Computed values

compound	symmetry	method	result
Sr2HfIrO6	C2/m	MACE-MPA-0 (machine-learned potential)	arithmetic mean of the Voigt and Reuss shear moduli 57.28 GPa; VRH Young's modulus 153.1 GPa; Poisson's ratio ν_H in the Hill approximation 0.337; longitudinal acoustic velocity (polycrystalline average) 5.382 km/s; polycrystalline transverse sound velocity 2.672 km/s; θ_D^el 376.9 K
HfGeO4	Cmmm	DFT (PBEsol)	arithmetic mean of the Voigt and Reuss shear moduli 115.8 GPa; VRH Young's modulus 297.1 GPa; Poisson's ratio ν_H in the Hill approximation 0.283; longitudinal acoustic velocity (polycrystalline average) 6.922 km/s; polycrystalline transverse sound velocity 3.809 km/s